| compound | symmetry | functional | Im ε_inter at ħω = 3 eV | Im ε_inter at ħω = 5 eV |
|---|---|---|---|---|
| HgTe | F-43m | r2SCAN+rVV10 | 7.5 | 7.5 |